1. Fe3Pt2Ni5 in P4/mmm: WC theoretical electronic band gap 0.00 eV